{"formula": "C19H14Cl2O2", "sg": "No. 2", "xc": "r2SCAN+rVV10 shifted to the HSE06 gap", "long-wavelength index of refraction": 1.79, "high-frequency dielectric constant ε∞": 3.20, "refractive index n (λ = 589 nm)": 1.83, "long-wavelength Δn": 0.256, "birefringence at 589 nm": 0.285, "Abbe number Vd": 24}
{"formula": "LaP3O9·3H2O", "sg": "P-6", "xc": "r2SCAN shifted to the HSE06 gap", "long-wavelength index of refraction": 1.56, "high-frequency dielectric constant ε∞": 2.43, "refractive index n (λ = 589 nm)": 1.57, "long-wavelength Δn": 0.050, "birefringence at 589 nm": 0.051, "Abbe number Vd": 85}
{"formula": "RbNa2Sn2Cl7", "sg": "No. 44", "xc": "r2SCAN+rVV10 shifted to the HSE06 gap", "long-wavelength index of refraction": 2.01, "high-frequency dielectric constant ε∞": 4.03, "refractive index n (λ = 589 nm)": 2.18, "long-wavelength Δn": 0.100, "birefringence at 589 nm": 0.210, "energy at which direct absorption first reaches 1 per micrometre [eV]": 2.57}
{"formula": "Cs3Ca2NpS6", "sg": "No. 12", "xc": "r2SCAN+rVV10 shifted to the HSE06 gap", "long-wavelength index of refraction": 2.16, "high-frequency dielectric constant ε∞": 4.69, "refractive index n (λ = 589 nm)": 2.37, "long-wavelength Δn": 0.052, "birefringence at 589 nm": 0.151, "energy at which direct absorption first reaches 1 per micrometre [eV]": 2.21}
{"formula": "K3CmF8", "sg": "No. 139", "xc": "r2SCAN shifted to the HSE06 gap", "long-wavelength index of refraction": 1.82, "high-frequency dielectric constant ε∞": 3.31, "refractive index n (λ = 589 nm)": 1.63, "long-wavelength Δn": 0.095, "birefringence at 589 nm": 0.889, "energy at which direct absorption first reaches 1 per micrometre [eV]": 1.16}
{"formula": "Ba2CaC6O6N6", "sg": "No. 148", "xc": "r2SCAN shifted to the HSE06 gap", "long-wavelength index of refraction": 1.82, "high-frequency dielectric constant ε∞": 3.32, "refractive index n (λ = 589 nm)": 1.85, "long-wavelength Δn": 0.315, "birefringence at 589 nm": 0.342, "Abbe number Vd": 37}
{"formula": "Li4GeSe4", "sg": "No. 63", "xc": "r2SCAN shifted to the HSE06 gap", "long-wavelength index of refraction": 2.22, "high-frequency dielectric constant ε∞": 4.92, "refractive index n (λ = 589 nm)": 2.36, "long-wavelength Δn": 0.044, "birefringence at 589 nm": 0.044, "energy at which direct absorption first reaches 1 per micrometre [eV]": 2.76}
{"formula": "Na3Mg2PaTe6", "sg": "No. 12", "xc": "r2SCAN+rVV10 shifted to the HSE06 gap", "long-wavelength index of refraction": 2.61, "high-frequency dielectric constant ε∞": 6.83, "refractive index n (λ = 589 nm)": 3.01, "long-wavelength Δn": 0.173, "birefringence at 589 nm": 0.343, "energy at which direct absorption first reaches 1 per micrometre [eV]": 2.35}
{"formula": "Li3PuS3", "sg": "No. 148", "xc": "r2SCAN shifted to the HSE06 gap", "long-wavelength index of refraction": 2.11, "high-frequency dielectric constant ε∞": 4.46, "refractive index n (λ = 589 nm)": 2.22, "long-wavelength Δn": 0.061, "birefringence at 589 nm": 0.124, "energy at which direct absorption first reaches 1 per micrometre [eV]": 2.57}
{"formula": "KFe2PdCl8", "sg": "No. 12", "xc": "r2SCAN+U+rVV10 shifted to the HSE06 gap", "long-wavelength index of refraction": 2.06, "high-frequency dielectric constant ε∞": 4.26, "long-wavelength Δn": 0.378, "birefringence at 589 nm": 2.051, "energy at which direct absorption first reaches 1 per micrometre [eV]": 1.70, "calculated E_onset − Eg [eV]": 0.04}
{"formula": "C10H6CuN4O4", "sg": "No. 14", "xc": "r2SCAN+rVV10 shifted to the HSE06 gap", "long-wavelength index of refraction": 1.80, "high-frequency dielectric constant ε∞": 3.26, "refractive index n (λ = 589 nm)": 1.85, "long-wavelength Δn": 0.449, "birefringence at 589 nm": 0.493, "Abbe number Vd": 25}
{"formula": "Sr2PdPuO6", "sg": "No. 148", "xc": "r2SCAN shifted to the HSE06 gap", "long-wavelength index of refraction": 2.88, "high-frequency dielectric constant ε∞": 8.28, "refractive index n (λ = 589 nm)": 5.08, "long-wavelength Δn": 0.134, "birefringence at 589 nm": 1.565, "energy at which direct absorption first reaches 1 per micrometre [eV]": 2.05}